First-principles data

Calculations on the band of the Ru-F stretch of F bonded to Ru and W (2 modes per cell) at the reacting site after the step WF4* → WF3* + F* (earlier: WF6 dissociates at its bond to F, then the fragment gives F to the face) on bare Ru(0001) (1.0 nm² cell) with GGA-PBEsol (remark: such values missed their lab check in r2SCAN+rVV10; the product may have lower forms) yield an intensity-weighted centroid of the harmonic frequencies of 320 1/cm.
Calculations on the band of the O-H stretch of hydrogen-bonded OH bonded to two Zn (the lower in wavenumber of 2 such; one mode per cell) at the reacting site after the step O-MoO2Cl* + H2O → O-MoO2(OH)* + HCl (earlier: MoO2Cl2 binds at O-H and loses Cl as HCl) on amorphous InGaZnO4 with a surface OH density of 6.9 nm⁻² (A_cell = 1.2 nm²) with r2SCAN+rVV10 (remark: such values missed their lab check in r2SCAN+rVV10; one small patch, and a learned potential made the glass; the product may have lower forms) yield a harmonic frequency of 3584 1/cm and a harmonic frequency ω of the deuterated analog (D for H) of 2609 1/cm.
Calculations on C on O's site next to Ga on Zr's site in monoclinic ZrO2 (space group P21/c) (charge +2, at a 3-fold site of O, C1 symmetry, local vibrational mode: the highest of 2) with RPBE at r2SCAN's lattice (remark: its lab check passed, but had no case like this) yield a harmonic vibrational frequency of 1182 1/cm.
With RPBE at r2SCAN's lattice, we obtain for a boron substitutional on aluminum adjacent to a boron substitutional on aluminum in AlN (charge +1, C1 symmetry, local vibrational mode: the highest of 2) a harmonic vibrational frequency of 977 1/cm.
With r²SCAN, we obtain for hydrogen at an interstitial site adjacent to a boron substitutional on carbon in 3C-SiC (3C polytype, charge 0, C2v symmetry, local vibrational mode: the highest of 3, mainly a stretch of B-H) a harmonic vibrational frequency of 2584 1/cm, a harmonic frequency with the defect's H replaced by D of 1903 1/cm and an ω_harm (defect B: ¹¹B → ¹⁰B) of 2594 1/cm.
Calculations on Be on In's site next to Se on P's site in zinc-blende InP (space group F-43m) (charge 0, C3v symmetry, local vibrational mode: the highest of 4, 2-fold degenerate) with RPBE at r2SCAN's lattice yield a harmonic vibrational frequency (64-site supercell, single k-point) of 504 1/cm.
With rev-vdW-DF2, we obtain for the band of the wag of BH2 bonded to two Si (one mode per cell) at the reacting site after the step B2H6(g) → BH3* + BH3(g) (at the two atoms of one dimer (bare Si and bare Si)) on 2×1 Si0.25Ge0.75(001) with an adlayer of hydrogen everywhere but the reacting site (A_cell = 2.5 nm²) (remark: the product may have lower forms) a harmonic frequency of 725 1/cm.
With GGA-PBEsol, we obtain for the band of the antisymmetric N-C stretch of CH3 bonded to N (3 modes per cell) at the reacting site after the step O-H* + Hf(NMe2)4 → O-Hf(NMe2)3* + HNMe2 on hydroxylated MgO(111), with 13.1 bridging OH per nm² (0.9 nm² cell) (remark: such values missed their lab check in r2SCAN+rVV10; the product may have lower forms) an intensity-weighted centroid of the harmonic frequencies of 1166 1/cm.
With HSE06 at r2SCAN's lattice, we obtain for an yttrium vacancy adjacent to a nitrogen substitutional on oxygen in cubic Y2O3 (charge +4, C1 symmetry, local vibrational mode: the 3rd highest of 6, mostly of atoms other than the defect's N) (remark: its lab check passed, but had no case like this) a harmonic vibrational frequency of 1137 1/cm.
Calculations on the band of the rock of CH3 bonded to C (mixed with the C-C stretch of CH3 bonded to C; rock of CH3 bonded to N; the lower in wavenumber of 2 such; 3 modes per cell) at the reacting site after the step Hf(NEtMe)4 → Hf(NEtMe)3* + NEtMe* on bare Si(100), with buckled dimers (p(2×2)) (1.2 nm² cell) with rev-vdW-DF2 (remark: the product may have lower forms) yield an intensity-weighted centroid of the harmonic frequencies of 1065 1/cm.
Calculations on a phosphorus substitutional on nitrogen adjacent to a lithium substitutional on gallium in GaN (charge -2, C3v symmetry, local vibrational mode: the 2nd highest of 7, mostly of atoms other than the defect's Li, 2-fold degenerate) with r²SCAN (remark: may lie within the host's longitudinal optical band) yield a harmonic vibrational frequency of 760 1/cm.
Calculations on a nitrogen substitutional on sulfur in 2H-WS2 (space group P63/mmc, No. 194) (2H polytype, at the measured lattice, charge -1, C3v symmetry, local vibrational mode: the 2nd highest of 3, 2-fold degenerate) with GGA-PBEsol yield a harmonic vibrational frequency of 581 1/cm.
With r2SCAN+rVV10, we obtain for the band of the symmetric C-H stretch of CH3 bonded to Si (3 modes per cell) at the reacting site after the step O-H* + SiMe3(NMe2) → O-SiMe3* + HNMe2 on hydroxylated h-La2O3(0001) slab carrying 10.0 OH groups per nm² (A_cell = 1.2 nm²) (remark: such values missed their lab check in r2SCAN+rVV10; one of several forms of this termination; the product may have lower forms) an intensity-weighted centroid of the harmonic frequencies of 2994 1/cm, an anharmonic vibrational frequency in the Morse approximation of 2865 1/cm and a harmonic frequency ω of the deuterated analog (D for H) of 2152 1/cm.
With r2SCAN+rVV10, we obtain for a gain peak (mostly the O-H stretch of weakly hydrogen-bonded OH bonded to Si; the highest in wavenumber of 3 such) in the infrared difference spectrum (after less before, reacting groups only, field normal to the surface, 20 cm-1 line width) of the step Hf-O-H* + TiCl4 → Hf-O-TiCl3* + HCl (earlier: HfCl4 binds at O-H and loses Cl as HCl, then H2O replaces the grafted group's Cl with OH, releasing HCl (three times)) on (101) surface of α-cristobalite SiO2 with 4.9 Q³ silanols/nm² (A_cell = 1.6 nm²) (remark: such values missed their lab check in r2SCAN+rVV10; the product may have lower forms) a harmonic frequency of 3778 1/cm.
With r²SCAN, we obtain for C on Ge's site next to interstitial F in diamond-cubic Ge (space group Fd-3m) (at the measured lattice, charge -1, C2v symmetry, local vibrational mode: the 2nd highest of 3) (remark: the cell may be too small) a harmonic vibrational frequency of 525 1/cm, a harmonic vibrational frequency (64-site supercell, single k-point) of 542 1/cm and a harmonic frequency with ¹³C substituted for ¹²C at the defect C atom of 506 1/cm.
Calculations on a silicon substitutional on indium in CuAu-type InGaAs2 (In and Ga in alternate (001) planes (the real alloy is mostly random), charge +1, D2d symmetry, local vibrational mode: the highest of 2) with RPBE at r2SCAN's lattice yield a harmonic vibrational frequency (64-site supercell, single k-point) of 366 1/cm.
With r2SCAN+rVV10, we obtain for the band of the symmetric C-H stretch of CH3 bonded to Si (3 modes per cell) at the reacting site after the step O-H* + SiMe3(NMe2) → O-SiMe3* + HNMe2 on amorphous HfO2 with a surface OH density of 6.7 nm⁻² (A_cell = 1.2 nm²) (remark: such values missed their lab check in r2SCAN+rVV10; one small patch, and a learned potential made the glass; the product may have lower forms) an intensity-weighted centroid of the harmonic frequencies of 2999 1/cm, an anharmonic vibrational frequency in the Morse approximation of 2871 1/cm and a harmonic frequency ω of the deuterated analog (D for H) of 2156 1/cm.
Calculations on a fluorine substitutional on oxygen adjacent to a carbon substitutional on oxygen in bixbyite In2O3 (charge +1, C1 symmetry, local vibrational mode: the highest of 3, mainly a stretch of In-C) with r²SCAN (remark: its lab check passed, but had no case like this) yield a harmonic vibrational frequency of 715 1/cm, a harmonic frequency with ¹³C substituted for ¹²C at the defect C atom of 695 1/cm and a harmonic wavenumber after ¹⁶O → ¹⁸O isotopic substitution of one oxygen atom 1.58 Å from the defect's carbon of 709 1/cm.
With GGA-PBEsol, we obtain for the band of the O-H stretch of OH bonded to two Al (one mode per cell) at the reacting site before the step O-SiMe3* + TiCl4 → O-TiCl3* + SiMe3Cl (earlier: SiMe3(NMe2) binds at O-H and loses NMe2 as HNMe2) on OH-terminated α-Al2O3(0001) with 15.3 bridging OH nm⁻² (A_cell = 1.4 nm²) (remark: such values missed their lab check in r2SCAN+rVV10) a harmonic frequency of 3671 1/cm.
With PBEsol at r2SCAN's lattice, we obtain for the oxygen self-interstitial adjacent to a tungsten substitutional on hafnium in HfZrO4 (space group Pc, No. 7) (polar orthorhombic phase, Hf and Zr in alternate (001) planes, charge +2, at a 3-fold site of O, C1 symmetry, local vibrational mode: the only one, mainly a stretch of O-O) (remark: its lab check passed, but had no case like this) a harmonic vibrational frequency of 926 1/cm.
With r²SCAN, we obtain for a sodium substitutional on cadmium adjacent to a silver substitutional on cadmium in CdTe (charge 0, Cs symmetry, local vibrational mode: the 2nd highest of 4 found about its light atoms, mostly of atoms other than the defect's Na) (remark: may lie within the host's longitudinal optical band) a harmonic vibrational frequency of 166 1/cm and a harmonic vibrational frequency (64-site supercell, single k-point) of 169 1/cm.
Calculations on an aluminum substitutional on silicon adjacent to an aluminum substitutional on silicon in sinoite (Si2N2O) (charge 0, C1 symmetry, local vibrational mode: the highest of 2, mainly a stretch of N-Al, in a phonon gap) with RPBE at r2SCAN's lattice (remark: its lab check passed, but had no case like this) yield a harmonic vibrational frequency of 823 1/cm.
Calculations on carbon at an interstitial site in GaAs (charge +1, C2v symmetry, local vibrational mode: the highest of 2, mainly a stretch of Ga-C) with HSE06 at r2SCAN's lattice yield a harmonic vibrational frequency (64-site supercell, single k-point) of 762 1/cm.
Calculations on the band of the antisymmetric N-H stretch of NH2 bonded to Si (the lower in wavenumber of 2 such; one mode per cell) at the reacting site after the step N-H* + SiMe3(NMe2) → N-SiMe3* + HNMe2 on amorphous Si3N4 with 4.3 NH2 and 4.3 NH per nm² (1.2 nm² cell) with rev-vdW-DF2 (remark: such values missed their lab check in r2SCAN+rVV10; one small patch, and a learned potential made the glass; the product may have lower forms) yield a harmonic frequency of 3443 1/cm.